Calculated properties

| formula | space group | functional | remark | energy relative to the composition-weighted average of BeAg₂I₄ and BeAg₂Br₄ in their I-42m forms [meV/atom] |
|---|---|---|---|---|
| Ag₂BeI₂Br₂ | Fmm2, orthorhombic | HSE | doubtful: it includes the strain energy of another functional's geometry | 0.233 |